Simulation summary

Mg adatom on a free-standing 1T-SnS₂ monolayer with a nearest-neighbour S divacancy across the layer, one vacancy in the top and one in the bottom face, at the first-order saddle point of the penetration path by r²SCAN+rVV10 → deformation energy of the sheet 1.66 eV
bare (110)-oriented tungsten surface, C atom (in C4H4; bonded to H and C, and to 3 W of the surface) of reacted thiophene (split into C4H4 (on W) and S (on W)), at a coverage of 0.88/nm² by r²SCAN+rVV10 (remark: other products may be lower) → bond length C-H 1.14 Å, bond length C-C 1.44 Å, shortest bond length C-W (to the surface) 2.15 Å, longest bond length C-W (to the surface) 2.41 Å, height above the adsorbate-free surface's top heavy atom 1.6 Å
bare (110)-oriented molybdenum surface, F atom (bonded to 3 Mo of the surface; one of 2 alike) of reacted XeF2 (split into Xe (on Mo) and 2 × F (on Mo)), at a coverage of 0.89/nm² by r²SCAN+rVV10 (remark: other products may be lower) → shortest bond length F-Mo (to the surface) 2.13 Å, longest bond length F-Mo (to the surface) 2.33 Å, height above the adsorbate-free surface's top heavy atom 1.5 Å
θ-CuAl₂(001), Al-terminated: cyclo[CCH₂CH₂CHCHCH₂CH₂CH]* → cyclo[CCH₂CH₂CHCHCHCH₂CH]* + H* by harmonic transition-state theory on rev-vdW-DF2 (remark: this method missed its lab check on barriers) → log10 of the forward rate constant in s⁻¹ (200 °C) 1.9, log10 of the forward rate constant in s⁻¹ (300 °C) 3.8, log10 of the forward rate constant in s⁻¹ (400 °C) 5.1, log10 of the backward rate constant in s⁻¹ (300 °C, per site at unit coverages) 5.6
amorphous multicomponent oxide with In, Ga and Zn cations in a mole ratio of 4:1:1, O atom (bonded to 1 In, 1 Ga and 1 Zn; 3.00 Å from the defect) at interstitial H (charge +1; as a hydroxyl; nearest metals Ga at 2.4 Å, In at 2.7 Å, In at 2.7 Å, Ga at 2.9 Å and Ga at 3.1 Å) by LAK on r²SCAN geometries (remark: such values missed their lab check; a learned potential made the glass) → quadrupole coupling C_Q of ¹⁷O 5.01 MHz
free-standing (011) slab of polar orthorhombic (Pca21) ZrO₂ with 8 cation layers, 1 by 2 cell, polar axis c, positive face gains 1 F⁻ and negative face has as many O swapped out for F per 76 Å² cell by one-shot HSE06 on r²SCAN+rVV10 orbitals and geometries (remark: not checked against measurements; includes the effect of the field from its faces' net charge; it may have no barrier to the lower form; only metastable) → excess energy per surface area (mean of both faces, relative to the crystal and free HF and H2O at 0 K) 1.135 J/m², energy relative to the bulk monoclinic (P21/c) phase and free HF and H2O at 0 K 397.5 meV per cation
C₂H₅ adsorbate on the Co/Si-terminated CoSi(100) facet by r²SCAN+rVV10//rev-vdW-DF2 (remark: the same calculation in rev-vdW-DF2 missed its lab check; the slab's lower magnetic state isn't used) → formation energy (against CH4(g) and H2(g)) 0.75 eV
dissociation of HCO* into CH* and O* on N-terminated ε-TaN(101̄1) by harmonic transition-state theory on rev-vdW-DF2 (remark: this method missed its lab check on barriers) → log10 of the forward rate constant in s⁻¹ (200 °C) 1.5, log10 of the forward rate constant in s⁻¹ (300 °C) 3.5, log10 of the forward rate constant in s⁻¹ (400 °C) 5.0, log10 of the backward rate constant in s⁻¹ (300 °C, per site at unit coverages) -9.7
amorphous In-Ga-Zn oxide (In:Ga:Zn = 1:1:2), In atom (neighbours O at 2.10, 2.12, 2.14, 2.20, 2.23 and 2.27 Å; nearest metal In at 3.07 Å; 4.95 Å from the defect) at an O vacancy (charge +1; the missing O was bonded to 1 Ga and 3 Zn; nearest metals Ga at 1.6 Å, Zn at 2.0 Å, Zn at 2.1 Å, Zn at 2.3 Å and Zn at 3.3 Å) by r²SCAN (remark: not checked against measurements; a learned potential made the glass; this method's Ga and In couplings were 30 to 70% too small in two measured radicals; the isotropic part lacks core polarization; this form is never the stable one in HSE06) → isotropic ¹¹⁵In hyperfine coupling 56.6 MHz, principal ¹¹⁵In hyperfine value (smallest in size) 54.5 MHz, principal ¹¹⁵In hyperfine value (middle in size) 54.5 MHz, principal ¹¹⁵In hyperfine value (largest in size) 60.7 MHz
interstitial H in a stack of amorphous HfO2 between TaN(001) electrodes, 3.2 Å inside the electrode from interface 1, 8.0×10¹³ per cm² by HSE06 (remark: one site in one model; includes a wider rearrangement of the stack; only its sign was checked against measurements) → shift of the electron barrier (positive if the effective work function rises) -0.03 eV
the reaction Me-amd* + O* → CH3NC(CH3)NCH2* + OH* on Ru(10-15), Me-amd: N,N'-dimethylacetamidinate by rev-vdW-DF2 → C-H distance in the transition state (breaking bond) 1.51 Å, H-O distance in the transition state (forming bond) 1.15 Å, magnitude of the transition state's imaginary frequency (rigid slab) 1040 cm-1, net Bader charge on the adsorbate in the transition state -1.12 e, zero-point correction to the forward barrier -0.17 eV
2H-MoSe₂, point defect Nᵢ by HSE06 (remark: a lower state may be missing; this method missed its lab check on levels) → emission width at 300 K (electron capture at charge 0) 0.21 eV
single Mo adatom on free-standing pristine monolayer 1H-WSe₂ under 2% biaxial tensile strain by rev-vdW-DF2 on r²SCAN+rVV10 geometries (remark: the same calculation in r2SCAN+rVV10 missed its lab check; the top is a crossing of two electronic states) → energy relative to the free atom (at the transition state for passing through) -0.68 eV
Si(111), with one H on each top Si atom, etch step (*Si)SiHCl2 + H(g) → *Si• + SiH2Cl2(g) (H• breaking the last Si-Si back bond), 1.15 nm² cell by r²SCAN+rVV10 (remark: not checked against measurements) → reaction energy (from the separated reactants to the separated products) -0.94 eV, reaction energy (from the separated reactants to the adsorbed products, before desorption) -1.21 eV, desorption energy of the gaseous product 0.27 eV
TiO₂ (rutile phase, 8-f.u. supercell, 3 Ti replaced with Zr), SG Cm, 1 SQS cell, unstressed, ideal-rutile axes a ≤ b by PBEsol (remark: not checked against measurements; the cell is polar, so this may be a frozen ferroelectric's response; undoped rutile TiO2 comes out much too soft; includes local shifts around the defects) → ionic polarization from formal charges 14.4 μC/cm²
gas-phase reaction C6H5NH2 + Si(OH)3(Si(OH)3) → SiH(OH)3 + Si(OH)3(NHC6H5), second reactant: a molecular model of an oxygen vacancy, which is an Si-Si bond; surface modeled: silica by ωB97X-D3(BJ) → H-Si distance (new bond in the first product) 1.48 Å, H-Si Mayer bond order (new bond in the first product) 0.96, Si-N distance (new bond in the second product) 1.71 Å, Si-N Mayer bond order (new bond in the second product) 1.13, Hirshfeld charge on the Si in the second product 0.55 e
tetragonal (P42/nmc) ZrO2 with Gd on 12.5% of the cation sites, Ge on 6.25% of the cation sites and compensating vacancies on 3.12% of the O sites, stress-free, one quasi-random Zr26Gd4Ge2O62 cell by r²SCAN+rVV10 → mean Bader charge of Gd 2.22 e, mean Bader charge of Zr 2.69 e, mean Bader charge of Ge 2.49 e, mean Bader charge of O -1.35 e
gas-phase reaction CoCp(C2Me2)(CO) → CoCp(CO) + butyne, C2Me2: 2-butyne, butyne: 2-butyne by CCSD(T)//PBE0-D3(BJ) (remark: a large T1 diagnostic) → bond dissociation enthalpy at 298 K 135.9 kJ/mol
amorphous Ga-Zn-O with Ga:Zn = 5:1, Ga atom (neighbours O at 1.80, 1.84, 1.85 and 1.89 Å; nearest metal Ga at 3.01 Å), melt-quench model no. 2, without defects by r²SCAN (remark: not checked against measurements; a learned potential made the glass) → initial-state Ga 1s binding-energy shift (relative to its element's mean in the defect-free film) -0.02 eV
gaseous Cu(acac)(N2), name: (acetylacetonato)(dinitrogen)copper by binary-encounter-Bethe (BEB) theory on Hartree-Fock orbitals with an ωB97M-V threshold (remark: not checked against measurements; Hartree-Fock's electronic state may differ from DFT's) → total electron-impact ionization cross section at 10 eV 0.360 Å², total electron-impact ionization cross section at 12 eV 0.840 Å², total electron-impact ionization cross section at 15 eV 1.89 Å², total electron-impact ionization cross section at 20 eV 4.94 Å², total electron-impact ionization cross section at 30 eV 10.5 Å², total electron-impact ionization cross section at 50 eV 16.2 Å²
Cu (111), bare, reaction Ru(dmbd)(CO)3 → Ru(CO)3* + dmbd* (Ru(dmbd)(CO)3 = tricarbonyl(2,3-dimethylbutadiene)ruthenium) at a full inhibitor layer of pyridine (bound by pyridine → C5H4N* + ½ H2; 4.7 per nm²), A = 1.48 nm², P = 10 Pa by transition-state theory on r²SCAN+rVV10 (remark: not checked against measurements; a surface atom is drawn up, over an unknown barrier; from a constrained structure, not a true saddle; with estimated vibrations) → log10 of the prefactor of the reaction from the adsorbed state in s⁻¹ (250 °C) 11.1, log10 of the rate constant of the reaction from the adsorbed state in s⁻¹ (250 °C) -25.0
Hf(NH₂)Cl₂ adsorbate on the Hf/N-terminated HfN(100) facet by rev-vdW-DF2 → net Bader charge on the adsorbate -0.55 e, work function change on adsorption (one adsorbate per 1.03 nm²) 0.37 eV, highest harmonic wavenumber of the adsorbate 3412 cm-1
InGaZnO₄ in a low-density amorphous state at 4.75 g/cm³, O atom (bonded to 1 In, 1 Ga and 1 Zn; 3.63 Å from the defect) at interstitial H (charge -1; as a hydroxyl; nearest metals Ga at 2.4 Å, In at 2.5 Å, Zn at 2.7 Å, In at 2.9 Å and In at 3.0 Å) by LAK on r²SCAN geometries (remark: such values missed their lab check; a learned potential made the glass; metals trap two of the electrons, and in HSE06 such forms are almost never as stable as charge +1) → quadrupole coupling C_Q of ¹⁷O 3.67 MHz
zinc blende GeSi, point defect W_Si, ordered structure, neutral charge state, 2 unpaired electrons, defect concentration 1×10²⁰ cm⁻³ by r²SCAN + T-matrix and Boltzmann transport (remark: this method missed its lab check; leaves out scattering by the defect's spin or reorientation; the real, disordered material conducts heat much less well) → mean phonon-defect scattering rate from the mass change alone (0.5 THz) 0.048 ns⁻¹, mean phonon-defect scattering rate from the mass change alone (1 THz) 1.0 ns⁻¹, mean phonon-defect scattering rate from the mass change alone (1.5 THz) 11 ns⁻¹, mean phonon-defect scattering rate from the mass change alone (2 THz) 140 ns⁻¹, mean phonon-defect scattering rate from the mass change alone (3 THz) 56 ns⁻¹, mean phonon-defect scattering rate from the mass change alone (4 THz) 37 ns⁻¹